First-principles data

1. Br₂Nd₂O₈Ti₃ in Pbcn, No. 60: r2SCAN+rVV10 (remark: 4f moments left out) magnetic moment 0.00 μB per atom